First-principles data

r2SCAN predicts that AlSiSe3 (R-3) has a density ρ of 4.10 g/cm³, a formation energy ΔEcp relative to the most competing phases of 13 meV atom⁻¹ and a cohesive energy of 3.90 eV per atom.
strained cells' levels (r2SCAN, without spin-orbit coupling) gives CuGaSnSe4 (I-4) a DP constant for holes of 1.3 eV.